Computed values

Q: What does vdW-DF-cx give for a neutral H interstitial in GaAlAs2 (P3m1) (36-atom cell) (remark: doubtful)?
A: The net μ_spin per cell is 0.358 μB and the maximum atom-resolved spin moment is 0.088 μB.

Task: estimate the r2SCAN+D3(BJ) result for bismuth substituting for tungsten (Bi_W) (site 3 of 4) in ordered WSe₁.₇₅Te₀.₂₅ (Pm) (25% Bi) (remark: doubtful).
Answer: net μ_spin per cell 0.414 μB and maximum atom-resolved spin moment 0.273 μB

Q: What does optB88-vdW give for a neutral tungsten vacancy (V_W) in 2H-WSe₂ (P6₃/mmc) (under +2.4% of biaxial strain in the (0001) plane, 24-atom cell) (remark: doubtful: the moment doesn't fit the electron count, so bands are partly filled on this k-mesh)?
A: The net μ_spin per cell is 1.482 μB and the maximum atom-resolved spin moment is 0.266 μB.

Q: What does RPBE give for a neutral Sc vacancy (site 1 of 4) in Sc7AlN8 (C2/m) (32-atom cell) (remark: doubtful: the moment doesn't fit the electron count, so bands are partly filled on this k-mesh)?
A: The net μ_spin per cell is 0.511 μB and the maximum atom-resolved spin moment is 0.086 μB.